crystal & system & theory & total carbon spin population [electrons] & total rhenium spin population [electrons] & total silicon spin population [electrons] \\
\hline
4H-SiC & Re atom occupying a Si lattice site, 4H polytype, q = +1, S = 1, Si(k) site, ≈C_3v & r²SCAN on HSE06 geometries & 0.30 & 1.37 & 0.33 \\